{"compound": "Si₀.₅Ge₀.₅(100) 2×1 with a single H bonded to each dimer atom", "system": "etch step (*Ge)2(*SiH)GeH + HF(g) + HF(g) → (*Ge)2(*SiH)GeF + HF(g) + H2(g) (HF replacing H, with a second HF as the proton's relay), A = 1.22 nm² per surface cell", "method": "transition-state theory on rev-vdW-DF2//r2SCAN+rVV10", "remark": "r2SCAN+rVV10 missed its lab check on barriers; one random arrangement of the alloy", "log10 of the surface reaction rate constant in s⁻¹ at 25 °C, from the adsorbed state": -1.4, "log10 of the surface reaction rate constant in s⁻¹ at 250 °C, from the adsorbed state": 4.1, "log10 of the surface reaction rate constant in s⁻¹ at 600 °C, from the adsorbed state": 7.0}
{"compound": "AlN(10-10) surface terminated by one NH₂ per top-layer Al and one H per top-layer N", "system": "reaction N-H* + N-AlEt2* → (N)2AlEt* + C2H6 (later ligand exchange; following N-H* + AlEt3 → N-AlEt2* + C2H6; the grafted Al is bonded to one N and one NH2 of the surface), lateral cell area of 0.93 nm²", "method": "transition-state theory on RPBE//r2SCAN+rVV10", "remark": "r2SCAN+rVV10 missed its lab check on barriers; a higher saddle may lie on the way; a lower path may exist", "log10 of k in 1/s for the activated step at a temperature of 100 °C": -3.7, "log10 of k in 1/s for the activated step at a temperature of 200 °C": -0.2, "log10 of k in 1/s for the activated step at a temperature of 300 °C": 2.0, "log10 of k in 1/s for the activated step at a temperature of 400 °C": 3.6}
{"compound": "H-covered Si(110)", "system": "reaction SiHCl(g) + H* → SiH2Cl* (insertion in a surface bond) at a surface Si atom, 1.25 nm² cell", "method": "transition-state theory on ωB97M-V//r2SCAN+rVV10 with a CCSD(T) cluster correction", "remark": "not checked against measurements", "log10 of the surface reaction rate constant in s⁻¹, starting from the adsorbed state, at 800 °C": 11.5, "log10 of the surface reaction rate constant in s⁻¹, starting from the adsorbed state, at 1000 °C": 11.6}
{"compound": "bare Ru(0001)", "system": "reaction Br* + H* → HBr (ligand's removal by adsorbed hydrogen; following HBr → Br* + H*), 1.01 nm² cell", "method": "transition-state theory on rev-vdW-DF2//r2SCAN+rVV10", "remark": "not checked against measurements; the products lie above the transition state", "log10 of k in 1/s for the activated step at a temperature of 100 °C": -15.7, "log10 of k in 1/s for the activated step at a temperature of 200 °C": -9.3, "log10 of k in 1/s for the activated step at a temperature of 300 °C": -5.1, "log10 of k in 1/s for the activated step at a temperature of 400 °C": -2.2}
{"compound": "NH₂/NH-terminated β-Si₃N₄(0001) (6.0 NH₂/nm², 6.0 NH/nm²)", "system": "etch step (*N)2(*NH)ZrF + HF(g) + H2O(g) → (*N)2ZrF2···*NH2 + H2O(g) (HF adding across the Zr-N back bond (to *NH), with H2O as the proton's relay; Zr in place of the reacting Si atom; the site also has a dative bond to *NH), 1.50 nm² slab model", "method": "transition-state theory on rev-vdW-DF2//r2SCAN+rVV10", "remark": "r2SCAN+rVV10 missed its lab check on barriers", "log10 k (k in s⁻¹, reaction from the adsorbed state, 25 °C)": 7.1, "log10 k (k in s⁻¹, reaction from the adsorbed state, 250 °C)": 9.5, "log10 k (k in s⁻¹, reaction from the adsorbed state, 600 °C)": 10.9}
{"compound": "amorphous HfO₂ surface with an F coverage of 6.7 nm⁻²", "system": "ligand transfer F* + Zn(C2H5)2 → C2H5* + ZnF(C2H5), which hands C2H5 to a top Hf atom (originally bonded to 5 F and 1 O), A = 1.19 nm² per surface cell", "method": "transition-state theory on ωB97M-V//r2SCAN+rVV10", "remark": "r2SCAN+rVV10 missed its lab check on barriers; a higher saddle may lie on the way; one patch of a glass that a learned potential made; the barrier may be largely the molecule's release from another site; the products lie above the transition state; the surface is metastable, as it has a lower form", "log10 of the surface reaction rate constant in s⁻¹ at 150 °C, from the adsorbed state": -1.2, "log10 of the surface reaction rate constant in s⁻¹ at 250 °C, from the adsorbed state": 1.3, "log10 of the surface reaction rate constant in s⁻¹ at 350 °C, from the adsorbed state": 3.0}
{"compound": "OH-terminated α-cristobalite SiO₂(101), 4.9 single SiOH/nm²", "system": "reaction O-H* + Ru(EtCp)(dmpd) → O-Ru(dmpd)* + EtCpH (first ligand exchange; dmpd = 2,4-dimethylpentadienyl), lateral cell area of 1.63 nm²", "method": "transition-state theory on HSE06-D3(BJ)//r2SCAN+rVV10", "remark": "r2SCAN+rVV10 missed its lab check on barriers; the products lie above the transition state", "log10 of the surface reaction rate constant in s⁻¹, starting from the adsorbed state, at 100 °C": -13.5, "log10 of the surface reaction rate constant in s⁻¹, starting from the adsorbed state, at 200 °C": -8.0, "log10 of the surface reaction rate constant in s⁻¹, starting from the adsorbed state, at 300 °C": -4.4, "log10 of the surface reaction rate constant in s⁻¹, starting from the adsorbed state, at 400 °C": -1.9}
{"compound": "Re(0001) with 3.8 F per nm² on its terrace", "system": "etch step *ReF5 + *F → ReF6(g) (the Re is an adatom, and takes F from the terrace), 1.05 nm² cell", "method": "transition-state theory on RPBE//r2SCAN+rVV10", "remark": "not checked against measurements; a higher saddle may lie on the way; the products lie above the transition state", "log10 of the rate constant of the barrier-crossing step at 25 °C, with k in s⁻¹": -5.9, "log10 of the rate constant of the barrier-crossing step at 250 °C, with k in s⁻¹": 2.1, "log10 of the rate constant of the barrier-crossing step at 600 °C, with k in s⁻¹": 6.3}
{"compound": "GaN(10-10) surface without adsorbates", "system": "reaction Mg (adatom) + Ga (top layer) → Mg (top layer) + Ga (adatom) (an adatom's exchange into the top layer), lateral cell area of 1.32 nm²", "method": "transition-state theory on ωB97M-V//r2SCAN+rVV10", "remark": "not checked against measurements", "log10 of k in 1/s for the activated step at a temperature of 700 °C": 9.3, "log10 of k in 1/s for the activated step at a temperature of 900 °C": 9.9, "log10 of k in 1/s for the activated step at a temperature of 1100 °C": 10.3}
{"compound": "2×1 reconstruction of the clean Si(001) surface", "system": "reaction Ga (adatom) + Si (top layer) → Ga (top layer) + Si (adatom) (an adatom's exchange into the top layer), lateral cell area of 2.36 nm²", "method": "transition-state theory on HSE06-D3(BJ)//r2SCAN+rVV10", "remark": "not checked against measurements; a bare dimer is flat rather than buckled in some state", "log10 of k in 1/s for the activated step at a temperature of 400 °C": 3.1, "log10 of k in 1/s for the activated step at a temperature of 600 °C": 5.4, "log10 of k in 1/s for the activated step at a temperature of 800 °C": 6.8, "log10 of k in 1/s for the activated step at a temperature of 1000 °C": 7.7}
{"compound": "otherwise hydrogen-terminated 4H-SiC(0001) surface with steps one bilayer high", "system": "reaction CH3* + H* → CH4(g) (recombinative desorption) at an atom of a step's edge and the lower terrace's nearest (C-CH3 and Si-H), lateral cell area of 2.62 nm²", "method": "transition-state theory on HSE06-D3(BJ)//r2SCAN+rVV10", "remark": "r2SCAN+rVV10 missed its lab check on barriers; a state with two lone dangling bonds may have a lower, spin-polarized form", "log10 of k in 1/s for the activated step at a temperature of 1100 °C": 3.5, "log10 of k in 1/s for the activated step at a temperature of 1350 °C": 5.4, "log10 of k in 1/s for the activated step at a temperature of 1600 °C": 6.8}
{"compound": "otherwise unpassivated Al₀.₅Ga₀.₅As(110) surface", "system": "reaction CH3* + H* → CH4(g) (recombinative desorption) at two bonded surface atoms (Ga-CH3 and As-H), lateral cell area of 1.36 nm²", "method": "transition-state theory on rev-vdW-DF2//r2SCAN+rVV10", "remark": "r2SCAN+rVV10 missed its lab check on barriers; a higher saddle may lie on the way; one random arrangement of the alloy", "log10 of k in 1/s for the activated step at a temperature of 400 °C": 2.5, "log10 of k in 1/s for the activated step at a temperature of 550 °C": 4.4, "log10 of k in 1/s for the activated step at a temperature of 700 °C": 5.7}
{"compound": "hydroxylated (0001) surface of α-Al₂O₃ with a bridging OH density of 15.3 nm⁻²", "system": "reaction O-H* + O-WF5* → (O)2WF4* + HF (later ligand exchange; following O-H* + WF6 → O-WF5* + HF; the grafted W is bonded to one O of the surface), lateral cell area of 1.37 nm²", "method": "transition-state theory on rev-vdW-DF2//r2SCAN+rVV10", "remark": "r2SCAN+rVV10 missed its lab check on barriers", "log10 of k in 1/s for the activated step at a temperature of 100 °C": -4.9, "log10 of k in 1/s for the activated step at a temperature of 200 °C": -1.5, "log10 of k in 1/s for the activated step at a temperature of 300 °C": 0.7, "log10 of k in 1/s for the activated step at a temperature of 400 °C": 2.3}
{"compound": "uncovered Pt(111) surface", "system": "reaction RuO4 → RuO3* + O* (dissociative adsorption), lateral cell area of 1.07 nm²", "method": "transition-state theory on rev-vdW-DF2//r2SCAN+rVV10", "remark": "r2SCAN+rVV10 missed its lab check on barriers; a structure isn't fully relaxed; its electronic state is in doubt", "log10 of the surface reaction rate constant in s⁻¹, starting from the adsorbed state, at 100 °C": 3.8, "log10 of the surface reaction rate constant in s⁻¹, starting from the adsorbed state, at 200 °C": 5.6, "log10 of the surface reaction rate constant in s⁻¹, starting from the adsorbed state, at 300 °C": 6.8, "log10 of the surface reaction rate constant in s⁻¹, starting from the adsorbed state, at 400 °C": 7.6}
{"compound": "otherwise H-covered Si(001)-2×1, with one Sn atom just under the site", "system": "reaction Si2H6(g) → SiH3* + SiH3* (dissociative adsorption) at the two atoms of one dimer (bare Si and bare Si), 2.36 nm² cell", "method": "transition-state theory on rev-vdW-DF2//r2SCAN+rVV10", "remark": "r2SCAN+rVV10 missed its lab check on barriers", "log10 of the surface reaction rate constant in s⁻¹, starting from the adsorbed state, at 800 °C": 10.3, "log10 of the surface reaction rate constant in s⁻¹, starting from the adsorbed state, at 1000 °C": 10.7}
{"compound": "Ge(110), with one H on each top Ge atom", "system": "etch step (*Ge)(*GeH)2GeH + HF(g) + NH3(g) → (*Ge)(*GeH)2GeF + H2(g) + NH3(g) (HF replacing H, with NH3 as the proton's relay), 1.36 nm² cell", "method": "transition-state theory on rev-vdW-DF2//r2SCAN+rVV10", "remark": "r2SCAN+rVV10 missed its lab check on barriers", "log10 k (k in s⁻¹, reaction from the adsorbed state, 25 °C)": -8.8, "log10 k (k in s⁻¹, reaction from the adsorbed state, 250 °C)": 0.0, "log10 k (k in s⁻¹, reaction from the adsorbed state, 600 °C)": 4.6}